With r2SCAN+rVV10, we obtain for the etch step I(g) → I (on its neighbour Si), with the surface's Si-Si parted (the first reaction of I• near the Si-Si chain bond of (*Si)(*SiH)2SiI) on mono-H-terminated Si(110), one H per top-layer Si (1.25 nm² cell) (remark: without the halogen atom's spin-orbit coupling) a ZPVE correction to the saddle-point energy relative to isolated reactants of -0.04 eV, a ΔZPE of adsorption before reaction of -0.05 eV and a ΔZPE of reaction (separated reactants → product) of -0.01 eV.